Computed values

Calculations on Hf0.5Zr0.5O2:Ge (Pca2₁, Ge on 18.8% of cation sites) (unstressed, one Hf13Zr13Ge6O64 SQS, uniform polarization inversion, polar → tetragonal → reversed polar) with r2SCAN+rVV10 (remark: not checked against measurements; the polar phase is strongly distorted; the tetragonal structure is distorted; the reversed state isn't stable) yield a ΔE‡ to reach the t phase of 9.3 meV per formula unit.

With LAK + Landauer transport, we obtain for the Σ17 (223)[1-10] symmetric tilt grain boundary in L12 Al3Sc (remark: the same calculation in r2SCAN missed its lab check on pure metals' clean boundaries) a specific resistance (resistance × area) of 1.59 fΩ m², a mean electron reflectivity of 46.8 % and a conductance per area from the Landauer formula of 0.2943 ×10¹⁵ S/m².

With PBEsol ΔSCF on r2SCAN+rVV10 geometries, we obtain for a surface O atom (bonded to H and 3 Mg, and to Al of the adsorbate; 0.2 Å above the adsorbate-free surface's top heavy atom; one of 3 alike) beside intact adsorbed AlCl3 on (111) facet of MgO, hydroxylated to 13.1 bridging OH per nm² (adsorbate coverage of 1.09 per nm²) (remark: its lab check passed, but had no case like this) an O 1s binding energy (referenced to the vacuum level of the adsorbate-free surface, calibrated to one measured line) of 534.61 eV and an O 1s core-level shift with respect to the substrate line of 2.25 eV.

Calculations on an O atom (bonded to 1 In, 1 Ga and 1 Zn; 2.59 Å from the defect) at an O vacancy holding one H (charge -1; as H on metal; the missing O was bonded to 1 In, 1 Ga and 2 Zn; nearest metals Ga at 1.9 Å, Zn at 2.1 Å, In at 2.3 Å, Ga at 2.4 Å and Zn at 2.5 Å) in a-InGaZnO4 obtained at a quenching rate of 270 K ps⁻¹ with DFT-r2SCAN (remark: not checked against measurements; a learned potential made the glass; metals trap two of the electrons, and in HSE06 such forms are almost never as stable as charge +1; without the cell's charged background, about 0.2 eV higher per unit of positive charge; with the core hole its sign may differ) yield an O 1s XPS binding energy shift (initial-state approximation) referenced to the mean of all O sites in the defect-free film of -0.23 eV and a ΔE_B(O 1s, initial state) with respect to the same site in the defect-free cell of 0.09 eV.

With rev-vdW-DF2 on r2SCAN+rVV10 geometries, we obtain for the reaction P-O + NH3 → P-NH2 + H-O of one molecule with one P-O bond in borophosphosilicate glass (BPSG) with 3 B and 2 P atoms per 14 Si atoms (Si28B6P4O75 cell) (for cleavage of one typical P–O bond of length 1.58 Å, P center bound to 4 O, departing O bound to 1 B and 1 P, P–O–B angle 140°) (remark: the same calculation in r2SCAN+rVV10 missed its lab check on reaction energies; the glass is a bond-switching model; other bonds change too) an energy change on reaction, starting from the free gas and the gas-free glass (negative when favoured) of -0.07 eV.

With r2SCAN+rVV10, we obtain for polar orthorhombic (Pca21) ZrO2 with Mg on 9.38% of the cation sites and compensating vacancies on 4.69% of the O sites (stress-free, one quasi-random Zr29Mg3O61 cell, uniform polarization reversal with oxygen crossing the cation planes, through Pbcm) (remark: a more distorted form of the stress-free polar phase is lower) an average displacement of the anions with respect to the cations of 0.809 angstrom and a path-averaged effective charge of an anion of -1.99 e.

Calculations on the aqueous conversion of [Sb(NH2OH)(OH)3] (seesaw, singlet, ligand bound by 1 amine N, protonated at O on N) to [Sb(NH2O)(OH)2] (trigonal pyramidal, singlet, ligand bound by 1 O on N) (balanced by liquid water; ligand, in any protonation state: hydroxylamine) with ωB97M-V/SMD//B3LYP-D4 with 12 explicit outer waters and a learned potential's vibrations (remark: not checked against measurements; unsure by about 10 kJ/mol) yield a standard Gibbs energy change at 25 °C of 14.0 kJ mol⁻¹.

With r2SCAN + T-matrix, we obtain for a substitutional Pd atom in Ge (electrically neutral) (remark: not checked against measurements; the change in the bonds probably reaches beyond the atoms calculated; rough, as its electronic state depends on the k-points; rough, as an atom is too loosely held to be harmonic; rough, as its distortion may be an artifact of one k-point) a resonance frequency for phonon scattering of 0.69 THz.